Calculated properties

We ran transition-state theory on r2SCAN+rVV10 on the reaction O-H* + MoO2Cl2 → O-MoO2Cl* + HCl at a full inhibitor layer of bis(dimethylamino)dimethylsilane (bound by SiMe2(NMe2)2 + H* → SiC4H12N* + C2H7N; 2.3 per nm²) on hydroxylated m-ZrO2(-111), bridging OH coverage 4.5 nm⁻² (1.33 nm² supercell, gas pressure 10 Pa) (remark: not checked against measurements; an unconfirmed saddle; other bonds change too; the reference layer relaxed to a lower form; with estimated vibrations) and found that its log10 of the net turnover frequency in s⁻¹ at 250 °C, neglecting competing reactions is -16.0, its log10 of the net turnover frequency in s⁻¹ at 400 °C, neglecting competing reactions is -12.8 and its log10 of the net turnover frequency in s⁻¹ at 550 °C, neglecting competing reactions is -10.7.
We ran harmonic transition-state theory on optB88-vdW//rev-vdW-DF2 on the reaction Ta(CH3NCH2)(N(CH3)2)4* → Ta(N(CH3)2)4* + CH3NCH2* on Al-terminated Al3Ta(110) (remark: the same calculation in rev-vdW-DF2 missed its lab check on barriers) and found that its log10 of the forward rate constant in s⁻¹ at 200 °C is 3.6, its log10 of the forward rate constant in s⁻¹ at 300 °C is 5.5, its log10 of the forward rate constant in s⁻¹ at 400 °C is 6.8 and its log10 of the site-normalized backward rate constant in s⁻¹ at unit coverages, 300 °C is 0.9.
We ran detailed balance with unit sticking on rev-vdW-DF2 on O2 adsorbed on Mo/Si-terminated tetragonal MoSi2(110) (remark: this method missed its lab check on binding energies; some starts fell apart, so it may be short-lived) and found that its log10(k_des/s⁻¹) at 200 °C is -12.6, its log10(k_des/s⁻¹) at 300 °C is -7.5 and its log10(k_des/s⁻¹) at 400 °C is -4.0.
When (In, H) co-doped anatase TiO2 (1 In_Ti + 1 H_i in 8 f.u.) (clamped single-domain crystal at 0 K, lowest-energy atomic arrangement found, optimized at zero stress, space group Cm, referred to ideal anatase axes a ≤ b) is calculated with LDA (remark: the same calculation in r2SCAN+rVV10 missed its lab check), the mean static relative permittivity is 44.5, the total (electronic + ionic) dielectric constant along a is 61.1, the static permittivity in the b direction is 47.8 and the static permittivity ε_c is 24.5.
We ran rev-vdW-DF2 on the elementary step AlH2Cl* + * → AlH2* + Cl* on W(110) (remark: this method puts whole depositions too far uphill) and found that its Δ_rE for separately adsorbed species is 0.02 eV.
We ran r2SCAN-D4//ωB97X-D3(BJ) on the gas-phase DEA reaction AsFBr + e⁻ → AsBr⁻ + F (remark: not checked against measurements) and found that its thermodynamic threshold energy at 0 K is 3.04 eV.
When the gas-phase dissociative ionization e⁻ + CoCl(tmeda) → Co(tmeda)⁺ + Cl + 2 e⁻ (tmeda: tetramethylethylenediamine) is calculated with PBE0-D3(BJ)//ωB97X-D3(BJ) (remark: not checked against measurements), the thermodynamic threshold energy at 0 K is 9.42 eV.
We ran PBE0-D3(BJ)//ωB97X-D3(BJ) on the gas-phase dissociation C2H5Cl → CH2Cl + CH3 (parent molecule: chloroethane) (remark: not checked against measurements) and found that its bond strength (BDE, 0 K) is 3.67 eV.
We ran transition-state theory on rev-vdW-DF2//r2SCAN+rVV10 on the reaction C3H9OSi* + H2 → C3H10OSi + H* at a full inhibitor layer of (dimethylamino)trimethylsilane (bound by SiMe3(NMe2) + H* → SiC3H9* + C2H7N; 2.7 per nm²) on native oxide of tungsten, modeled as amorphous WO3 with 4.1 OH per nm² (1.46 nm² supercell, gas pressure 10 Pa) (remark: r2SCAN+rVV10 missed its lab check on layers' densities and losses; one patch of a glass that a learned potential made; the loss may only thin the layer; with estimated vibrations) and found that its log10 of the net turnover frequency in s⁻¹ at 150 °C, neglecting competing reactions is -24.9, its log10 of the net turnover frequency in s⁻¹ at 250 °C, neglecting competing reactions is -19.7, its log10 of the net turnover frequency in s⁻¹ at 350 °C, neglecting competing reactions is -16.2 and its log10 of the net turnover frequency in s⁻¹ at 450 °C, neglecting competing reactions is -13.6.
We ran transition-state theory on ωB97M-V//r2SCAN+rVV10 on the reaction Mo(PhEt)2 → Mo(PhEt)* + PhEt (Mo(PhEt)2 = bis(ethylbenzene)molybdenum) at a full inhibitor layer of acetic acid (bound by AcOH + NH2* → C2H3O2* + NH3; 4.3 per nm²), less one molecule per cell, on a-Si3N4 slab terminated by NH2 (4.3 nm⁻²) and NH (4.3 nm⁻²) (1.16 nm² supercell, gas pressure 10 Pa) (remark: not checked against measurements; from a constrained structure, not a true saddle; its edge-sharing tetrahedra may be unusually reactive; one patch of a glass that a learned potential made; the slab has a lower form; the true top may be higher; with estimated vibrations) and found that its log10 of the forward rate constant from the adsorbed state (s⁻¹) at 250 °C is -10.5.
We ran r2SCAN+rVV10//rev-vdW-DF2 on the reaction Al(Me-amd)(CH3)* → Al(CH3)* + Me-amd* on Ru(0001) (Me-amd: N,N'-dimethylacetamidinate) (remark: this method puts whole depositions too far uphill) and found that its Δ_rE for separately adsorbed species is 0.09 eV.
We ran B2GP-PLYP-D3(BJ)//ωB97X-D3(BJ) on the gas-phase dissociative ionization e⁻ + Ta(NtBu)(NMe2)2 → Ta(NMe2)2 + NtBu⁺ (rearranged) + 2 e⁻ (remark: not checked against measurements) and found that its thermodynamic threshold energy at 0 K is 12.17 eV.
When the band of the C-H stretch of CH bonded to two C and Hf (5 modes per cell) at the reacting site before the step O-Hf(C5H5)(NMe2)2* → O-HfH(C5H5)(NMe2)* + MeN=CH2 (earlier: HfCp(NMe2)3 binds at O-H and loses NMe2 as HNMe2) on α-cristobalite SiO2(101) with 4.9 single silanols per nm² (1.6 nm² cell) is calculated with rev-vdW-DF2 (remark: such values missed their lab check in r2SCAN+rVV10), the intensity-weighted harmonic frequency ΣI_iω_i/ΣI_i is 3145 cm-1.
When subsurface interstitial Si under the Al/Sc-terminated Al3Sc(111) surface (1.1 Si atoms/nm², most stable site up to 2.15 Å deep) is calculated with rev-vdW-DF2 (remark: metastable, as a structure with a displaced host atom lies lower), the lowest of the three Si normal-mode frequencies in a rigid host is 189 cm-1, the Si local vibrational mode (LVM) frequency, middle of three, host frozen is 190 cm-1 and the Si vibrational frequency (highest of three modes, frozen lattice) is 204 cm-1.
We ran LAK on r2SCAN geometries on an O atom (bonded to 1 Ga and 3 Zn at 1.87 to 2.04 Å) in amorphous oxide with a metal composition of In:Ga:Zn = 1:1:4 (quenched structure 1, no defects) (remark: such values missed their lab check; a learned potential made the glass; the sign means little, as η is near 1) and found that its ¹⁷O quadrupole coupling constant (C_Q) is 1.63 MHz.
When an O atom (of a hydroxyl; neighbours Ga at 2.10 Å (which has 5 O), Ga at 2.10 Å (3 O), Ga at 2.13 Å (5 O); H at 1.010 Å; 1.01 Å from the defect) at interstitial H (charge -1; as a hydroxyl; nearest metals Ga at 2.4 Å, Ga at 2.4 Å, Ga at 2.5 Å, Ga at 2.5 Å and Ga at 2.6 Å) in amorphous Ga-Zn oxide (Ga:Zn = 2:1) is calculated with r²SCAN (remark: such values missed their lab check; a learned potential made the glass; metals trap two of the electrons, and in HSE06 such forms are almost never as stable as charge +1), the ¹⁷O quadrupole coupling constant (C_Q) is -2.80 MHz and the quadrupolar asymmetry parameter η_Q is 0.67.
We ran PBEsol on anatase TiO2 with 1 Ti replaced by Si in a supercell of 8 formula units (film orientation: (001), biaxial strain: 0%, space group: P-42m, axes: ideal anatase cell with a ≤ b) (remark: not checked against measurements) and found that its unit-cell edge length a is 3.728 angstrom, its unit-cell edge length b is 3.728 angstrom, its c lattice parameter is 9.486 angstrom and its cell volume divided by the number of formula units is 32.97 Å³.
We ran PBE0-D3(BJ)/SMD//B3LYP-D4 on the In–O bond-breaking reaction of the In2O3 model cluster In(OH)2(H2O)-OIn(OH)2(H2O) with AcOH in water (3 extra explicit H2O, [etchant] = 1 M, incoming ligand coordinates to the metal first) (remark: this method missed its lab check; includes the metal's uptake of water; the metal may hold too few waters; forms with a further bridge, which can be much lower, were left out) and found that its relative Gibbs energy of the pre-reactive complex (25 °C, separated reactants as zero) is -51.4 kJ/mol, its activation free energy from the separated reactants to the first transition state (In–O bond formation) at 25 °C is -39.3 kJ/mol, its Gibbs free energy of the intermediate (bond intact, new non-water ligand on the metal) relative to the separated reactants at 25 °C is -65.0 kJ/mol, its Gibbs energy of the second transition state relative to the separated reactants (In-O forms and In-O breaks, 25 °C) is -32.1 kJ/mol and its Gibbs energy ΔG of the post-reactive complex relative to the reactants at infinite separation (25 °C) is -47.0 kJ/mol.
When MeNH2 adsorbed on Si(100)-(2×1), with one H on each dimer atom (coverage 0.85 × 10¹⁴ cm⁻², molecular state) is calculated with r2SCAN+rVV10, the Bader charge on the adsorbate (net, positive for electron loss) is 0.01 e and the adsorbate-induced shift of the vacuum level is -0.43 eV.
We ran PBE0-D3(BJ)//ωB97X-D3(BJ) on gaseous MnF3 (name: manganese trifluoride) (remark: not checked against measurements; the double hybrid and the other functionals disagree) and found that its first vertical ionization energy is 12.44 eV.
When interstitial H near SiO2-covered polar faces of GaN (in GaN, 5.0 Å from the Ga-face GaN(0001)/SiO2 interface (no. 1), bonded to 1 N for q = +1 and 3 Ga for q = -1) is calculated with TASK (remark: one site in one model; a metastable level in HSE06; the same calculation in HSE06 missed its lab check), the 0/-1 CTL relative to the GaN VBM is 1.30 eV.
When interstitial Ir in alpha-Al2O3 in R-3c (net spin 0 μB at charge +1 and 1 μB at charge 0) is calculated with DD-r2SCAN (remark: one charge is never the lowest (negative U)), the (+/0) CTL above the VBM is 6.51 eV and the (+/0) CTL below the CBM is 3.64 eV.
When an O atom (bonded to 2 In, 1 Ga and 1 Zn; 2.58 Å from the defect) at interstitial H (charge -1; as H on metal; nearest metals In at 1.8 Å, In at 2.5 Å, In at 2.9 Å, Zn at 3.3 Å and Zn at 3.5 Å) in amorphous In-Ga-Zn oxide (In:Ga:Zn = 4:1:1) is calculated with LAK on r2SCAN geometries (remark: such values missed their lab check; a learned potential made the glass; usually not the lowest form at this charge; includes a lasting rearrangement of the glass), the ¹⁷O quadrupole coupling constant (C_Q) is -2.19 MHz.
When the elementary step CH3C(CH2)(CH3)N* + * → CH3C(CH2)CH3* + N* on Mo(111) is calculated with optB88-vdW//rev-vdW-DF2 (remark: the same calculation in rev-vdW-DF2 missed its lab check), the energy barrier for the surface reaction from the adsorbed initial state is 0.40 eV.
We ran DD-RSH-CAM on Ti in an interstitial position in cubic GaAs (remark: a lower state may be missing; this method missed its lab check on levels) and found that its ZPL of the conduction-band-to-defect transition (initial charge state +2) is 0.87 eV, its Franck–Condon shift for electron capture at charge +2 is 0.11 eV, its average phonon energy ⟨ħω⟩ for electron trapping at a defect of charge +2 is 26 meV, its lower bound on the Huang–Rhys factor S for electron capture in charge state +2 is 4.2, its classical energy barrier to non-radiative electron capture by the defect in charge state +2 is 1.32 eV and its PL band maximum ħω_max for radiative capture of a CBM electron in charge state +2 is 0.76 eV.
We ran HSE06 on Fe on Y's site in YAl3N4 in Cm (an ordered alloy) (remark: this method missed its lab check) and found that its max. stable charge state q is 1 e and its minimum stable charge q_min is -1 e.
When Gd on Zr's site in HfZrO4 in Cmmm is calculated with DD-RSH-CAM (remark: a lower state may be missing; this method missed its lab check on levels), the emission FWHM at 300 K for electron capture in charge state 0 is 0.75 eV.
We ran HSE06 ΔSCF on r2SCAN geometries on a P–F defect pair (P_N–F_N) in wurtzite GaN (charge +2, atom: Ga with 2 N at 1.87 Å, 1 P at 2.18 Å and 1 F at 2.24 Å, 2.2 Å from the defect) (remark: such values missed their lab check, which had only other elements) and found that its ΔE_B(Ga 2p) relative to the perfect crystal is 1.49 eV.
When Ag substituting for one Ir atom 2.2 Å beneath the stepped Ir(211) surface is calculated with rev-vdW-DF2 (remark: this method missed its lab check on pure metals), the formation energy of substitutional Ag on the Ir site (referenced to the elemental solids) is 1.22 eV and the energy of segregation from the corresponding site 4.6 Å deep to this site (negative if favorable) is -0.33 eV.
When a N–H defect pair (N_i–H_i) in baddeleyite-type HfO2 (μ_tot(q = +1) = 1 μB, μ_tot(q = 0) = 0 μB, q = 0 in a metastable atomic configuration) is calculated with HSE06 (remark: one charge is never the lowest (negative U); the host also self-traps holes; such barriers missed their lab check, and real ones can be far lower), the classical barrier for hole capture at charge state 0 (configuration-coordinate diagram) is 0.13 eV and the Marcus-theory energy barrier to hole capture, initial charge 0 is 0.08 eV.
When the electron-induced heterolytic cleavage Si(CF3)Cl2 → Si(CF3)Cl⁺ + Cl⁻ in the gas phase is calculated with B2GP-PLYP-D3(BJ)//ωB97X-D3(BJ) (remark: not checked against measurements), the thermodynamic threshold energy at 0 K is 9.19 eV.
When the reaction HCl* → Cl* + H* on Al-terminated θ-CuAl2(001) precovered with 5.5 Cl per nm² (1.46 nm² cell) is calculated with harmonic transition-state theory on r2SCAN+rVV10//rev-vdW-DF2 (remark: the same calculation in rev-vdW-DF2 missed its lab check on clean surfaces' barriers; an adsorbed state may be short-lived), the log10 of the forward rate constant in s⁻¹ at 200 °C is 6.4, the log10 of the forward rate constant in s⁻¹ at 300 °C is 7.3 and the log10 of the forward rate constant in s⁻¹ at 400 °C is 8.0.